orthorhombic CaZn₂ (Imma, No. 74), r2SCAN-relaxed structure, a < b < c by DFT-r2SCAN => mean Fermi velocity v_F 6.73 ×10⁵ m/s
Y,Nb co-doped antipolar orthorhombic Pbca HfO₂ with 6.25% Y and 6.25% Nb on the cation sites, relaxed lattice parameters and positions (zero stress), one Hf₂₈Y₂Nb₂O₆₄ SQS, no configurational averaging by r2SCAN+rVV10 (remark: not checked against measurements) => shortest cell edge in the pseudocubic setting 5.003 Å, b_pc (a_pc ≤ b_pc ≤ c_pc) 5.060 Å, length of the longest pseudocubic cell edge 5.226 Å
Li2In (Cmcm), r2SCAN structure, axes c < a < b by r2SCAN + Boltzmann transport with a constant relaxation time (remark: this method missed its lab check on Hall coefficients for a constant mean free path) => ordinary Hall effect (OHE) coefficient in a weak a-axis magnetic field at 295 K (negative for electrons) 1.61 ×10⁻¹⁰ m³/C, ordinary Hall effect (OHE) coefficient in a weak b-axis magnetic field at 295 K (negative for electrons) 0.565 ×10⁻¹⁰ m³/C, low-field ordinary Hall coeff. (295 K, B ∥ c, n-type negative) 1.80 ×10⁻¹⁰ m³/C, 295 K ordinary Hall coeff. (low field, avg. over directions, − for electrons, + for holes) 1.32 ×10⁻¹⁰ m³/C
gaseous MgCpH, name: (cyclopentadienyl)hydridomagnesium by B2GP-PLYP-D3(BJ)//ωB97X-D3(BJ) (remark: not checked against measurements) => first vertical ionization energy 9.00 eV, IP_ad 8.54 eV
the aqueous conversion of [MoO2F2(OH)]⁻ (distorted trigonal bipyramidal, singlet) to [MoO2F2(OH)(H2O)]⁻ (octahedral, singlet), balanced by liquid water by r2SCAN-D4/SMD//B3LYP-D4 with no outer waters (remark: not checked against measurements) => change in standard Gibbs free energy at 25 °C 1.7 kJ mol⁻¹
gas-phase reaction HfCp2Cl2 + Si(OH)(CH3)(OSiH3)2 → Hf(OSi(CH3)(OSiH3)2)CpCl2 + CpH, second reactant: a molecular model of a silanol beside a methyl; surface modeled: a low-k organosilicate by transition-state theory with Eckart tunneling on r2SCAN-D4//ωB97X-D3(BJ) (remark: not checked against measurements) => log₁₀ of the second-order rate constant (cm³ molecule⁻¹ s⁻¹) in the infinite-pressure limit at 100 °C -21.7, log₁₀ of the second-order rate constant (cm³ molecule⁻¹ s⁻¹) in the infinite-pressure limit at 200 °C -20.9, log₁₀ of the second-order rate constant (cm³ molecule⁻¹ s⁻¹) in the infinite-pressure limit at 300 °C -20.3, log₁₀ of the second-order rate constant (cm³ molecule⁻¹ s⁻¹) in the infinite-pressure limit at 400 °C -19.9
S substituting for Si at the coincidence interface of tetragonal WSi2(110) with N-terminated TiN(111), one solute atom per 0.71 nm², matched at 4:9 surface cells, rotated by 0.2°, TiN strained by 1.2% and 0.4% by RPBE (remark: not checked against measurements; an idealized interface, with no sites tried inside the TiN) => ΔE_seg for the lowest-energy segregation site, bulk WSi₂ substitutional reference (negative = attractive) -1.60 eV
clean TiN(100) surface, MoCl5 adsorbed on a full inhibitor layer of butylphosphonic acid (bound by BuPO3H2 → PC4H10O3* + ½ H2; 5.6 per nm²), less one molecule per cell,, surface cell area 1.78 nm² by transition-state theory on r2SCAN+rVV10 (remark: not checked against measurements; each molecule is taken to wait as the bound ion; the adsorbed precursor is ionized, so this holds only at about one per cell; with estimated vibrations) => activation energy of non-dissociative desorption at 400 °C (Arrhenius) 1.59 eV, log10 A (s⁻¹), molecular desorption, 400 °C 16.8, log10 of the rate coefficient for molecular desorption in s⁻¹ at 250 °C 1.5, log10 of the rate coefficient for molecular desorption in s⁻¹ at 400 °C 5.0, log10 of the rate coefficient for molecular desorption in s⁻¹ at 550 °C 7.1
interstitial O in amorphous In-Ga-Zn-O with an In:Ga:Zn atomic ratio of 3:2:1, at a site where it rests at charge 0 as a peroxide ion, with O bonded to In at 2.13 Å, and O bonded to In at 2.26 Å, In at 2.36 Å, In at 2.37 Å by HISS (remark: a learned potential made the glass; not checked against measurements, and a related check on crystals missed; a single hole may be bound too weakly; one site in one model) => (0/-1) CTL below the CBM 0.14 eV, (-1/-2) CTL below the CBM 1.95 eV, (0/-1) CTL above the VBM 3.17 eV, (-1/-2) CTL above the VBM 1.36 eV
transition state of the gas-phase reaction Hf(CH3)2Cp2 + Si(NH2)4 → Hf(NHSi(NH2)3)(CH3)2Cp + CpH, singlet path; second reactant: a molecular model of an amino group; surface modeled: silicon nitride by ωB97X-D3(BJ) (remark: another of the model's groups binds in the highest saddle, which may lie too low) => breaking Hf–C bond length 3.18 Å, Mayer bond order (MBO) of the Hf–C bond being broken 0.39, breaking H–N bond length 1.37 Å, Mayer bond order (MBO) of the H–N bond being broken 0.32, interatomic distance R(Hf-N) of the incipient bond 2.24 Å, BO_Mayer(Hf–N) of the forming bond 0.63
aqueous MoO₂(OH)-OMoO₂OH + H₂SO₄ reaction (Mo–O cleavage, MoO₃ cluster model), with 3 extra waters treated explicitly, 1 mol L⁻¹ preassembled etchant, metal first coordinates the incoming group by PBE0-D3(BJ)/SMD//B3LYP-D4 (remark: this method missed its lab check; no saddle was found, so a constrained structure stands in for it; in ωB97M-V/SMD it lies below a neighboring minimum, so is no barrier from that side; includes the metal's uptake of water; the metal may hold too few waters; forms with a further bridge, which can be much lower, were left out) => ΔG‡(TS2) with respect to the separated reactants for Mo–O bond scission at 25 °C 27.5 kJ mol⁻¹
amorphous In-Ga-Zn oxide (In:Ga:Zn = 2:1:2), O atom (of a hydroxyl; neighbours In at 2.21 Å (which has 6 O), In at 2.32 Å (6 O), In at 2.34 Å (5 O); H at 0.993 Å; 0.99 Å from the defect) at interstitial H (charge +1; as a hydroxyl; nearest metals In at 2.5 Å, Ga at 2.7 Å, In at 2.7 Å, In at 2.9 Å and Ga at 2.9 Å), 1 eV broadening, energy scale calibrated to ZnO's measured peak by r2SCAN with a full core hole (remark: such values missed their lab check; a learned potential made the glass) => onset energy of the oxygen K-edge NEXAFS spectrum at the 0.25 Mb level 533.27 eV, center of mass of the O K-edge XAS spectrum between 528 and 548 eV 539.09 eV, oxygen K-edge absorption peak energy (1st of 2 peaks) 534.7 eV, absorption peak position E_peak at the O K edge (peak 2 of 2) 538.6 eV
gaseous NbMe2, name: dimethylniobium by ωB97M-V//ωB97X-D3(BJ) => ground state multiplicity M 4
the aqueous cleavage of the Ge-Ge bond of Ge(GeH3)(OH)2-GeH3 (a cluster model of germanium) by H2F3⁻, 3 further explicit waters, etchant at 1 mol/L, associative path by LC-ωPBE-D3(BJ)/SMD//B3LYP-D4 (remark: this method missed its lab check; the change with temperature is unreliable; ωB97M-V's barriers for Ge and SiGe are far above those from measured etch rates) => log10 of the per-bond transition state theory rate in s⁻¹ at 80 °C in 1 M etchant -9.4
Y + Y system (two neutral atoms in free space), lowest-energy electronic solution found, vs. two non-interacting atoms by scalar-relativistic Hartree-Fock (remark: not checked against measurements) => interatomic potential at 2.2 Å 2.566 eV, interatomic potential at 2.4 Å 1.235 eV, interatomic potential at 2.6 Å 0.132 eV
tetragonal (P42/nmc) ZrO2 with uncompensated vacancies on 3.12% of the O sites, clamped to the polar phase's (001) plane at -2% biaxial strain, in its own lowest orientation, Zr32O62 cell by DFT (LDA) (remark: the same calculation in r2SCAN+rVV10 missed its lab check) => ⟨ε^S⟩, static relative permittivity 36.6, clamped static out-of-plane κ for a fourfold axis lying in the film plane 47.1, lowest eigenvalue of the clamped static dielectric tensor 20.5, intermediate principal static κ at fixed strain 42.0, largest principal static ε_r at constant strain 47.3